First-principles data

Task: estimate the r2SCAN result for cubic Ba2ZnH6 [Fm-3m].
Answer: mean Bader basin volume (Ba) 25.6 Å³, mean Bader basin volume (Zn) 11.4 Å³ and mean Bader basin volume (H) 10.3 Å³

Task: estimate the r2SCAN result for orthorhombic Ti6InBi [Amm2].
Answer: mean Bader basin volume (Ti) 15.0 Å³, mean Bader basin volume (In) 27.5 Å³ and mean Bader basin volume (Bi) 30.4 Å³

Task: estimate the r2SCAN result for Ba6SrZr(BO3)6 [R-3].
Answer: mean Bader basin volume (Ba) 23.9 Å³, mean Bader basin volume (Sr) 17.0 Å³, mean Bader basin volume (Zr) 9.9 Å³, mean Bader basin volume (B) 1.7 Å³ and mean Bader basin volume (O) 16.0 Å³

Task: estimate the r2SCAN result for monoclinic Sr2RhGa2 [C2/m].
Answer: mean Bader basin volume (Sr) 21.4 Å³, mean Bader basin volume (Rh) 27.8 Å³ and mean Bader basin volume (Ga) 28.9 Å³

Q: What does r2SCAN+rVV10 give for Li2Pb3Br8 [C2/m]?
A: The mean Bader basin volume (Li) is 4.0 Å³, the mean Bader basin volume (Pb) is 25.2 Å³ and the mean Bader basin volume (Br) is 41.5 Å³.

Q: What does r2SCAN give for tetragonal Cu9Au2Zn [P4/mmm]?
A: The mean Bader basin volume (Cu) is 11.6 Å³, the mean Bader basin volume (Au) is 18.0 Å³ and the mean Bader basin volume (Zn) is 11.8 Å³.

Q: What does r2SCAN+rVV10 give for monoclinic C8H6Cl2CuN2 [C2/m]?
A: The mean Bader basin volume (Cu) is 11.0 Å³, the mean Bader basin volume (C) is 9.6 Å³, the mean Bader basin volume (N) is 12.0 Å³, the mean Bader basin volume (H) is 5.3 Å³ and the mean Bader basin volume (Cl) is 29.8 Å³.

Q: What does r2SCAN give for cubic PuGe3 [Pm-3m]?
A: The mean Bader basin volume (Pu) is 19.3 Å³ and the mean Bader basin volume (Ge) is 19.3 Å³.

Task: estimate the r2SCAN result for orthorhombic Dy2Ni2In [Cmmm].
Answer: mean Bader basin volume (Dy) 17.3 Å³, mean Bader basin volume (Ni) 17.9 Å³ and mean Bader basin volume (In) 29.9 Å³

Q: What does r2SCAN give for monoclinic KBe2B3O7 [C2/c]?
A: The mean Bader basin volume (K) is 19.0 Å³, the mean Bader basin volume (Be) is 1.4 Å³, the mean Bader basin volume (B) is 1.5 Å³ and the mean Bader basin volume (O) is 15.9 Å³.

Q: What does r2SCAN give for orthorhombic ScIr6Al5 [Immm]?
A: The mean Bader basin volume (Sc) is 8.5 Å³, the mean Bader basin volume (Ir) is 22.7 Å³ and the mean Bader basin volume (Al) is 4.4 Å³.

Task: estimate the r2SCAN result for La2Fe14C [P42/mnm].
Answer: mean Bader basin volume (La) 21.0 Å³, mean Bader basin volume (Fe) 13.2 Å³ and mean Bader basin volume (C) 10.8 Å³

Q: What does r2SCAN give for monoclinic K2BeO2 [P21/c]?
A: The mean Bader basin volume (K) is 19.2 Å³, the mean Bader basin volume (Be) is 1.6 Å³ and the mean Bader basin volume (O) is 19.7 Å³.

Task: estimate the r2SCAN+U result for FeSeO4·H2O [C2/c].
Answer: mean Bader basin volume (Fe) 9.8 Å³, mean Bader basin volume (H) 1.7 Å³, mean Bader basin volume (Se) 8.2 Å³ and mean Bader basin volume (O) 15.6 Å³

Task: estimate the r2SCAN+U+rVV10 result for monoclinic MnIBr [P21/c].
Answer: mean Bader basin volume (Mn) 12.9 Å³, mean Bader basin volume (I) 43.9 Å³ and mean Bader basin volume (Br) 35.6 Å³

Task: estimate the r2SCAN+rVV10 result for C2H2BrN3Zn [P21/c].
Answer: mean Bader basin volume (Zn) 12.4 Å³, mean Bader basin volume (C) 8.8 Å³, mean Bader basin volume (N) 13.6 Å³, mean Bader basin volume (H) 6.1 Å³ and mean Bader basin volume (Br) 43.1 Å³